Simulation summary

Compound & Symmetry & Case & Method & Theoretical Eg [eV] \\
\hline
ordered LaIr2Ge0.5Sn1.5 & #115 & - & PBEsol & 0.00 \\
Zn-Ni compound ZnNi5 & #65 & +1.5% uniaxial strain parallel to [100] & HSE06 & 0.00 \\
palladium aluminum chloride (PdAlCl6) & #2 & - & PBEsol & 0.00 \\
C5H5BO4 & #14 & +1.2% equibiaxial strain in (001) & DD-RSH-CAM & 5.40 \\